DFT-PBEsol gives Rb2PdO2 in Immm a hole effective mass (harmonic mean over directions) of 1.621 m0, a G_H of 25.69 GPa, an E_VRH of 67.31 GPa, a polycrystalline Poisson's ratio ν (Hill average) of 0.310 and a v_L (polycrystal) of 3.990 km/s.

vdW-DF2 gives SrAlSiP3 in P21 (remark: doubtful) a hole effective mass (harmonic mean over directions) of 0.706 m0.

DFT-r2SCAN gives Cd6S5Se in P3m1 a hole effective mass (harmonic mean over directions) of 0.438 m0.

DFT (LDA) gives CaCdZn5Se7 in R3m a hole effective mass (harmonic mean over directions) of 0.392 m0.